Calculated properties

compound, symmetry, case, method, remark, substitutional energy [eV]
In2Ga2AlAs5, #8, "Cd_In center (site 1 of 2), sublattice concentration 1/6", RPBE, doubtful: it includes the strain energy of another functional's geometry, 0.8
W2SeTe3, #6, "As_Te center (site 1 of 6), sublattice concentration 1/12", PET-OMat-S (machine-learned potential), doubtful: it includes the strain energy of another functional's geometry, 0.6
D019 WIr3, -, "Ta_W center, sublattice concentration 1/6", SevenNet-0 (machine-learned potential), -, -1.1
Ni4GeSi3, #146, "Al_Ge center, sublattice concentration 1/4", r2SCAN, -, -1.7
β-Si3N4, P63/m, "Ge substituting for Si, 1 in 12", PET-OMat-S (machine-learned potential), -, 2.6
In3GaO6, #146, "W_In center (site 3 of 3), sublattice concentration 1/12", revPBE, doubtful: it includes the strain energy of another functional's geometry, 0.9
rhombohedral KNbO3, #160, "Ta_Nb center, sublattice concentration 1/7", PET-MAD-S 1.6 (machine-learned potential), -, -0.7
SnGeSeTe, #160, "Sb_Te center, sublattice concentration 1/7", LDA, doubtful: it includes the strain energy of another functional's geometry, 0.6
HfZrTi2Se8, #25, "In_Ti center (site 1 of 2), sublattice concentration 1/4", vdW-DF-cx, doubtful: it includes the strain energy of another functional's geometry, 2.5
NiSi2, Fm-3m, "In substituting for Si, 1 in 16", revTPSS, doubtful: it includes the strain energy of another functional's geometry, 1.2
Sn3Ge4SeTe6, #8, "Ga_Ge center (site 1 of 4), sublattice concentration 1/12", PBEsol, doubtful, -0.1
GeSi2N4, #74, "O_N center (next to 1 Ge and 3 Si), sublattice concentration 1/16", LDA, doubtful: it includes the strain energy of another functional's geometry, -0.9
TaMoN2, #164, "W_Mo center, sublattice concentration 1/9", SevenNet-0 (machine-learned potential), -, 0.3
NbCrAlC, #186, "Ge_C center, sublattice concentration 1/8", PBE, doubtful: it includes the strain energy of another functional's geometry, 2.9
In2Ga2SSe3, #156, "As_S center, sublattice concentration 1/4", PET-OMat-S+D3(BJ) (machine-learned potential), -, 1.2
Mo3InSe3, #176, "Sb_Mo center, sublattice concentration 1/12", PBE, doubtful, 2.6
KMgAs, #186, "Sb_Mg center, sublattice concentration 1/8", PBEsol, -, 1.0
AlB2-type TaB2, P6/mmm, "Hf substituting for Ta, under +0.75% of biaxial strain in the (0001) plane, 1 in 8", PBE, -, -1.1
Ti8C5, #166, "B_C center (site 2 of 3), sublattice concentration 1/10", PBEsol, -, 1.3
CGeSi6, P3m1, "Al substituting for Ge, 1 in 4", SevenNet-l3i5 (machine-learned potential), -, 0.3
InGaN2, #156, "Sc_In center, sublattice concentration 1/9", PBE, -, -3.5
wollastonite (CaSiO3), #2, "Ga_Si center (site 2 of 3), sublattice concentration 1/6", LDA, doubtful: it includes the strain energy of another functional's geometry, 6.1
Hg3Zn3Se3Te2S, #157, "Ga_Zn center, sublattice concentration 1/9", r2SCAN, doubtful, 1.0
Si3CGe2, P3m1, "B substituting for C, under +2.25% of biaxial strain in the (0001) plane (on the ordered crystal's own axes), 1 in 4", PBEsol, -, -1.2
InGaP2, Pmn21, "Pb substituting for Ga, under -2.25% of biaxial strain in the (001) plane, 1 in 8", PBE+D3(BJ), doubtful: it includes the strain energy of another functional's geometry, 2.3
BN, -, "C substituting for N in a sheet, 1 in 16", MACE-MPA-0+D3(BJ) (machine-learned potential), -, 4.5
chalcopyrite CuBS2, -, "Ge_B center, sublattice concentration 1/8", PBEsol, -, 1.8
ullmannite (NiSbS), -, "Cl_S center, sublattice concentration 1/8", optB88-vdW, doubtful: it includes the strain energy of another functional's geometry, 0.3
In3As2Sb, #119, "Si_Sb center, sublattice concentration 1/5", revPBE, doubtful: it includes the strain energy of another functional's geometry, 1.2
rhombohedral Al4C3, R-3m, "As substituting for C (5-fold site), under +1.5% of biaxial strain in the (0001) plane, 1 in 12", r2SCAN+rVV10, -, 3.0
orthorhombic SiS2, -, "P_S center, sublattice concentration 1/24", PBE+D3, doubtful: it includes the strain energy of another functional's geometry, 2.1
TaNbCN, #6, "W_Nb center (site 3 of 3), sublattice concentration 1/6", SevenNet-0 (machine-learned potential), -, 2.0